{"formula": "a free-standing (101) film of 6 cation layers cut from polar orthorhombic (Pca21) HfO2", "case": "polar axis c, with 3 H2O taken up on each face and 1 × (H⁺ taken off on the positive face and H⁺ added on the negative face) per 36 Å² cell", "xc": "r2SCAN+rVV10", "remark": "not checked against measurements", "mean bond length of OH bound to 2 cations (at the polarization's positive face) [Å]": 2.27, "mean Bader charge of OH bound to 2 cations (at the polarization's positive face) [e]": -0.70, "mean bond length of OH bound to 3 cations (at the polarization's positive face) [Å]": 2.28, "mean Bader charge of OH bound to 3 cations (at the polarization's positive face) [e]": -0.69, "mean bond length of H2O bound to 1 cation (at the polarization's positive face) [Å]": 2.25, "mean Bader charge of H2O bound to 1 cation (at the polarization's positive face) [e]": 0.00}
{"formula": "a free-standing (111) film of 6 cation layers cut from polar orthorhombic (Pca21) Hf0.5Zr0.5O2", "case": "polar axis c, Hf and Zr in alternate planes, 1×2 cell, with 2 × (OH⁻ added on the positive face and H⁺ added on the negative face) per 91 Å² cell", "xc": "r2SCAN+rVV10", "remark": "not checked against measurements", "mean bond length of OH bound to 2 cations (at the polarization's negative face) [Å]": 2.20, "mean Bader charge of OH bound to 2 cations (at the polarization's negative face) [e]": -0.71}
{"formula": "polar o-phase (Pca21) ZrO2 (101) film with 12 layers of metal ions and vacuum on both sides", "case": "polar axis c, with 3 H2O taken up on each face and 1 × (H⁺ taken off on the positive face and H⁺ added on the negative face) per 37 Å² cell", "xc": "r2SCAN+rVV10", "remark": "not checked against measurements", "mean bond length of OH bound to 2 cations (at the polarization's positive face) [Å]": 2.29, "mean Bader charge of OH bound to 2 cations (at the polarization's positive face) [e]": -0.71, "mean bond length of OH bound to 3 cations (at the polarization's positive face) [Å]": 2.31, "mean Bader charge of OH bound to 3 cations (at the polarization's positive face) [e]": -0.70, "mean bond length of H2O bound to 1 cation (at the polarization's positive face) [Å]": 2.29, "mean Bader charge of H2O bound to 1 cation (at the polarization's positive face) [e]": -0.01}